Calculated properties

| Compound | Case | Method | Only stable charge state [e] |
|---|---|---|---|
| tetragonal lead titanate | beryllium at the lead position | r2SCAN with HSE06 band edges | 0.00 |